the transition state of the gas-phase protolysis Ti(N(CH3)2)4 + H2O2 → Ti(N(CH3)2)3(OOH) + HN(CH3)2 (reaction path with 2S+1 = 1) was studied in ωB97X-D3(BJ), where its H-N distance (forming bond) equals 1.25 Å and its H-N Mayer bond order (forming bond) equals 0.48.